Simulation summary

- Ba3MgSb2O9 (P63/mmc): HSEsol static k value 17.8 [experiment: static permittivity 21.5 (ceramic, at 5.1 GHz)]
- Na2ZnGe2S6 (Cc): LDA a-axis lattice constant 7.081 Å, unit-cell parameter b 12.157 Å, unit-cell edge length c 11.233 Å, lattice angle β 99.58 °